First-principles data

AlB₂P₂As in I4̄m2, tetragonal, (100) surface, 6.9 Å thin film by PBEsol => work function 5.01 eV